Be:HfO₂ in the antipolar Pbca phase, 6.25 cation% Be, with compensating V_O on 3.12% of O sites (no applied stress, one SQS realization with cell contents Hf₃₀Be₂O₆₂) was studied in DFT-LDA (remark: not checked against measurements), where its energy difference from the polar Pca2_1 phase, E − E(Pca2_1) equals -2.9 meV per formula unit.
antipolar orthorhombic (Pbca) Hf0.5Zr0.5O2 with Ga on 3.12% of the cation sites and Ta on 3.12% of the cation sites (stress-free, one quasi-random Hf15Zr15GaTaO64 cell) was studied in HSE06 on r2SCAN+rVV10 geometries (remark: not checked against measurements), where its energy difference from the polar Pca2_1 phase, E − E(Pca2_1) equals -4.4 meV per formula unit.
antipolar orthorhombic (Pbca) Hf0.5Zr0.5O2 with W on 12.5% of the cation sites and compensating vacancies on 6.25% of the cation sites (stress-free, one quasi-random Zr14Hf12W4O64 cell) was studied in DFT-LDA (remark: not checked against measurements; the polar phase is strongly distorted), where its energy difference from the polar Pca2_1 phase, E − E(Pca2_1) equals -19.3 meV per formula unit.
yttrium-doped tetragonal ZrO₂ (P42/nmc), 6.25% of cation sites, with O vacancies on 1.56% (compensating) plus 1.56% (uncompensated) of O sites (no applied stress, one SQS realization with cell contents Zr₃₀Y₂O₆₂) was studied in DFT-LDA (remark: the same calculation in r2SCAN+rVV10 missed its lab check), where its energy difference from the polar Pca2_1 phase, E − E(Pca2_1) equals -28.5 meV per formula unit.
the antipolar Pbca phase of ZrO₂ with 3.12% of the cations replaced by Al, another 3.12% by Sc and 1.56% of the O atoms removed for charge compensation (no applied stress, one SQS realization with cell contents Zr₃₀AlScO₆₃) was studied in r²SCAN (remark: not checked against measurements), where its energy difference from the polar Pca2_1 phase, E − E(Pca2_1) equals -4.7 meV per formula unit.
O-deficient, Dy-doped monoclinic HfO₂ (P21/c), 6.25% of cation sites holding Dy and 1.56% of O sites empty for charge neutrality (no applied stress, one SQS realization with cell contents Hf₃₀Dy₂O₆₃) was studied in r2SCAN+rVV10 (remark: not checked against measurements), where its energy difference from the polar Pca2_1 phase, E − E(Pca2_1) equals -32.8 meV per formula unit.
antipolar ZrO₂ (orthorhombic, Pbca, No. 61) with site occupancies of 3.12% Gd (cation) and 1.56% F (anion) (no applied stress, one SQS realization with cell contents Zr₃₁GdO₆₃F) was studied in HSE06 on r2SCAN+rVV10 geometries (remark: not checked against measurements), where its energy difference from the polar Pca2_1 phase, E − E(Pca2_1) equals -6.0 meV per formula unit.
Within HSE06 on r2SCAN+rVV10 geometries, antipolar orthorhombic (Pbca) ZrO₂ co-doped with 12.5 cat.% Al and 12.5 cat.% Ta (no applied stress, one SQS realization with cell contents Zr₂₄Al₄Ta₄O₆₄) (remark: not checked against measurements) is found to have an energy difference from the polar Pca2_1 phase, E − E(Pca2_1) of 42.7 meV per formula unit.
Within r²SCAN, P21/c Hf₀.₅Zr₀.₅O₂ co-doped with 6.25% Ga and 6.25% Sc on the cation sublattice, charge-compensated by vacancies on 3.12% of O sites (no applied stress, one SQS realization with cell contents Hf₁₄Zr₁₄Ga₂Sc₂O₆₂) (remark: not checked against measurements; a more distorted form of the stress-free polar phase is lower) is found to have an energy difference from the polar Pca2_1 phase, E − E(Pca2_1) of -50.3 meV per formula unit.
Within HSE06 on r2SCAN+rVV10 geometries, the tetragonal P42/nmc phase of Hf₀.₇₅Zr₀.₂₅O₂ with 1.56% of the O sublattice left vacant without charge compensation (no applied stress, one SQS realization with cell contents Hf₂₄Zr₈O₆₃) (remark: the same calculation in r2SCAN+rVV10 missed its lab check) is found to have an energy difference from the polar Pca2_1 phase, E − E(Pca2_1) of 62.4 meV per formula unit.
m-phase Hf₀.₅Zr₀.₅O₂ (P21/c), Si dopant at 3.12% of cation sites, non-charge-compensated O vacancies at 1.56% of O sites (no applied stress, one SQS realization with cell contents Zr₁₆Hf₁₅SiO₆₃) was studied in r2SCAN+rVV10 (remark: not checked against measurements), where its energy difference from the polar Pca2_1 phase, E − E(Pca2_1) equals -24.9 meV per formula unit.
tetragonal (P42/nmc) ZrO2 with Y on 12.5% of the cation sites, Ce on 6.25% of the cation sites and compensating vacancies on 3.12% of the O sites (stress-free, one quasi-random Zr26Y4Ce2O62 cell) was studied in HSE06 on r2SCAN+rVV10 geometries (remark: the same calculation in r2SCAN+rVV10 missed its lab check; the polar phase is strongly distorted), where its energy difference from the polar Pca2_1 phase, E − E(Pca2_1) equals -30.5 meV per formula unit.
Within GGA-PBEsol, t-phase Hf₀.₅Zr₀.₅O₂ (P42/nmc) with 18.8% Fe (cation-site basis) and 4.69% compensating O vacancies (O-site basis) (no applied stress, one SQS realization with cell contents Hf₁₃Zr₁₃Fe₆O₆₁) (remark: the same calculation in r2SCAN+rVV10 missed its lab check; the tetragonal cell is distorted, and is tetragonal only on average) is found to have an energy difference from the polar Pca2_1 phase, E − E(Pca2_1) of -22.3 meV per formula unit.
the antipolar Pbca phase of ZrO₂ with 6.25% of the cations replaced by Gd, another 6.25% by Ga and 3.12% of the O atoms removed for charge compensation (no applied stress, one SQS realization with cell contents Zr₂₈Gd₂Ga₂O₆₂) was studied in r2SCAN+rVV10 (remark: not checked against measurements), where its energy difference from the polar Pca2_1 phase, E − E(Pca2_1) equals -0.3 meV per formula unit.
non-polar orthorhombic (Pbcn) HfO2 with Si on 6.25% of the cation sites, with the dopants filling adjacent cation planes in turn, normal to the polar phase's c axis (no applied stress or strain, modeled with a Hf₃₀Si₂O₆₄ cell) was studied in HSE06 on r2SCAN+rVV10 geometries (remark: not checked against measurements), where its energy difference from the polar Pca2_1 phase, E − E(Pca2_1) equals -11.8 meV per formula unit.
Within HSE06 on r2SCAN+rVV10 geometries, Be:ZrO₂ in the antipolar Pbca phase, 3.12 cation% Be, with compensating V_O on 1.56% of O sites (no applied stress, one SQS realization with cell contents Zr₃₁BeO₆₃) (remark: not checked against measurements) is found to have an energy difference from the polar Pca2_1 phase, E − E(Pca2_1) of -3.7 meV per formula unit.
Within GGA-PBEsol, tetragonal (P42/nmc) HfO2 with Al on 3.12% of the cation sites, Sc on 3.12% of the cation sites and compensating vacancies on 1.56% of the O sites (stress-free, one quasi-random Hf30AlScO63 cell) (remark: the same calculation in r2SCAN+rVV10 missed its lab check; the tetragonal cell is distorted, and is tetragonal only on average) is found to have an energy difference from the polar Pca2_1 phase, E − E(Pca2_1) of 25.6 meV per formula unit.
Bi:ZrO₂ in the antipolar Pbca phase, 6.25 cation% Bi, with compensating V_O on 1.56% of O sites (no applied stress, one SQS realization with cell contents Zr₃₀Bi₂O₆₃) was studied in r2SCAN+rVV10 (remark: not checked against measurements), where its energy difference from the polar Pca2_1 phase, E − E(Pca2_1) equals -7.6 meV per formula unit.
antipolar orthorhombic (Pbca) HfO₂ co-doped with 6.25 cat.% In and 6.25 cat.% Ta (no applied stress, one SQS realization with cell contents Hf₂₈In₂Ta₂O₆₄) was studied in r²SCAN (remark: not checked against measurements), where its energy difference from the polar Pca2_1 phase, E − E(Pca2_1) equals -13.5 meV per formula unit.
Within GGA-PBEsol, antipolar orthorhombic (Pbca) ZrO2 with Nb on 12.5% of the cation sites and compensating vacancies on 3.12% of the cation sites (stress-free, one quasi-random Zr27Nb4O64 cell) (remark: not checked against measurements) is found to have an energy difference from the polar Pca2_1 phase, E − E(Pca2_1) of -13.3 meV per formula unit.
the antipolar Pbca phase of Hf₀.₅Zr₀.₅O₂ with 12.5% of the cations replaced by Gd, another 6.25% by Ge and 3.12% of the O atoms removed for charge compensation (no applied stress, one SQS realization with cell contents Hf₁₃Zr₁₃Gd₄Ge₂O₆₂) was studied in GGA-PBEsol (remark: not checked against measurements), where its energy difference from the polar Pca2_1 phase, E − E(Pca2_1) equals 6.0 meV per formula unit.
Within HSE06 on r2SCAN+rVV10 geometries, t-phase Hf₀.₅Zr₀.₅O₂ (P42/nmc) with 18.8% Lu (cation-site basis) and 4.69% compensating O vacancies (O-site basis) (no applied stress, one SQS realization with cell contents Hf₁₃Zr₁₃Lu₆O₆₁) (remark: the same calculation in r2SCAN+rVV10 missed its lab check; the polar phase is strongly distorted; nearer to cubic than to tetragonal) is found to have an energy difference from the polar Pca2_1 phase, E − E(Pca2_1) of -42.5 meV per formula unit.
Within r2SCAN+rVV10, the tetragonal P42/nmc phase of HfO₂ with Gd (6.25% of cation sites) and Ce (3.12% of cation sites), charge-balanced by vacancies on 1.56% of the O sublattice (no applied stress, one SQS realization with cell contents Hf₂₉Gd₂CeO₆₃) (remark: this method missed its lab check) is found to have an energy difference from the polar Pca2_1 phase, E − E(Pca2_1) of 32.5 meV per formula unit.
Within r²SCAN, antipolar Hf₀.₅Zr₀.₅O₂ (orthorhombic, Pbca, No. 61) with site occupancies of 6.25% Ga (cation) and 3.12% F (anion) (no applied stress, one SQS realization with cell contents Hf₁₅Zr₁₅Ga₂O₆₂F₂) (remark: not checked against measurements) is found to have an energy difference from the polar Pca2_1 phase, E − E(Pca2_1) of 3.0 meV per formula unit.